DFT results

Q: What does r2SCAN+rVV10 give for the ligand transfer F* + CH3OH → OCH3* + HF, which hands OCH3 to a top Li atom (originally bonded to 5 F) on LiF(100) (1.18 nm² cell) (remark: not checked against measurements)?
A: The adsorption energy before reaction (negative if bound) is -0.44 eV, the reaction energy (from the separated reactants to the separated products) is 1.02 eV, the reaction energy (from the separated reactants to the adsorbed products, before desorption) is 0.53 eV and the desorption energy of the gaseous product is 0.49 eV.

Q: What does ωB97M-V//r2SCAN+rVV10 give for the reaction O-H* + Ni(iPr-amd)2 → O-Ni(iPr-amd)* + HiPr-amd (first ligand exchange; iPr-amd = N,N'-diisopropylacetamidinato) on hydroxylated monoclinic HfO<sub>2</sub>(-111) with 2.3 terminal and 2.3 bridging OH/nm² (1.31 nm² cell) (remark: not checked against measurements; crowded by its periodic images)?
A: The adsorption energy before reaction (negative if bound) is -2.28 eV.